Simulation summary

Within r2SCAN meta-GGA, Sb substituting for Si at the coincidence interface of Pnma NiSi(010) with Ta-terminated WC-type TaN(0001) (most stable site, one solute atom per 1.42 nm², matched at 5:19 surface cells, rotated by 7.4°, TaN strained by 3.5% and -3%) (remark: an idealized interface, with no sites tried inside the TaN) is found to have a distance from the Sb solute to the nearest Ni atom of 2.48 Å, a distance from the Sb solute to the nearest Si atom of 2.78 Å, a Bader charge on the Sb solute atom of 0.34 e and a Voronoi atomic volume of segregated Sb of 14.7 Å^3.